Q: What does DFT-r2SCAN give for the (001) surface of AuAsTe (C2/m) (19.7 Å film)?
A: The average distance from each atom to its closest neighbor is 2.555 Å, the z$_{max}$ − z$_{min}$ of the slab's atomic positions is 18.42 Å and the shortest interatomic distance is 2.475 Å.

Q: What does DFT-r2SCAN give for a (110) slab of TaNbWMo (P4mm, tetragonal) (thickness t = 11.3 Å)?
A: The average distance from each atom to its closest neighbor is 2.742 Å, the z$_{max}$ − z$_{min}$ of the slab's atomic positions is 9.062 Å and the shortest interatomic distance is 2.716 Å.